Compound & Symmetry & measured & Theory & Result \\
\hline
CrMnSb2 & P-3m1 & - & DFT-r2SCAN & mass per unit volume 6.72 g/cm³; E_compound − E_competing phases 5 meV/atom; cohesion energy 3.14 eV atom⁻¹; total DOS at the Fermi energy 0.36 per eV per atom \\
Ag2CdSiSe3S & Cm & - & DFT-r2SCAN & mass per unit volume 5.24 g/cm³; E_compound − E_competing phases 33 meV/atom; cohesion energy 3.22 eV atom⁻¹ \\
Ba3SiI2 & #70 & - & DFT-r2SCAN & mass per unit volume 4.30 g/cm³; E_compound − E_competing phases -37 meV/atom; cohesion energy 3.56 eV atom⁻¹ \\
Na2MgGeTe4 & #82 & - & DFT-r2SCAN & mass per unit volume 3.85 g/cm³; E_compound − E_competing phases 48 meV/atom; cohesion energy 2.82 eV atom⁻¹ \\
AgHg2AlTe4 & #82 & - & r2SCAN+rVV10 & mass per unit volume 6.70 g/cm³; E_compound − E_competing phases 6 meV/atom; cohesion energy 2.58 eV atom⁻¹ \\
Co2B & #140 & density = 8100 kg/m³ & DFT-r2SCAN & mass per unit volume 8.29 g/cm³; E_compound − E_competing phases 8 meV/atom; cohesion energy 5.37 eV atom⁻¹; total DOS at the Fermi energy 0.40 per eV per atom \\
CaAgF5 & #2 & - & DFT-r2SCAN & mass per unit volume 3.66 g/cm³; E_compound − E_competing phases 77 meV/atom; cohesion energy 3.75 eV atom⁻¹ \\
Nb3Mn3C & #109 & - & DFT-r2SCAN & mass per unit volume 7.54 g/cm³; E_compound − E_competing phases -1 meV/atom; cohesion energy 5.50 eV atom⁻¹; total DOS at the Fermi energy 0.46 per eV per atom \\
Ba3IrO5 & #71 & - & DFT-r2SCAN & mass per unit volume 7.57 g/cm³; E_compound − E_competing phases 21 meV/atom; cohesion energy 5.32 eV atom⁻¹; total DOS at the Fermi energy 0.24 per eV per atom \\
La2Ir5B4 & #69 & - & DFT-r2SCAN & mass per unit volume 13.37 g/cm³; E_compound − E_competing phases -15 meV/atom; cohesion energy 7.01 eV atom⁻¹; total DOS at the Fermi energy 0.26 per eV per atom \\
Y4CoSn8 & Pmm2 & - & DFT-r2SCAN & mass per unit volume 6.98 g/cm³; E_compound − E_competing phases 27 meV/atom; cohesion energy 4.20 eV atom⁻¹; total DOS at the Fermi energy 0.42 per eV per atom \\
GdUSe4 & #44 & - & DFT-r2SCAN & mass per unit volume 7.84 g/cm³; E_compound − E_competing phases 15 meV/atom; cohesion energy 4.95 eV atom⁻¹; total DOS at the Fermi energy 0.42 per eV per atom \\
SrReO4 & #60 & - & DFT-r2SCAN & mass per unit volume 6.21 g/cm³; E_compound − E_competing phases 19 meV/atom; cohesion energy 5.80 eV atom⁻¹ \\
Cd3MnTe4 & #25 & - & DFT-r2SCAN & mass per unit volume 5.45 g/cm³; E_compound − E_competing phases 7 meV/atom; cohesion energy 2.51 eV atom⁻¹ \\
Sc3AlO6 & #206 & - & DFT-r2SCAN & mass per unit volume 3.87 g/cm³; E_compound − E_competing phases 62 meV/atom; cohesion energy 6.93 eV atom⁻¹ \\
Cs2Sr3Br8 & #12 & - & r2SCAN+rVV10 & mass per unit volume 3.36 g/cm³; E_compound − E_competing phases 68 meV/atom; cohesion energy 3.74 eV atom⁻¹ \\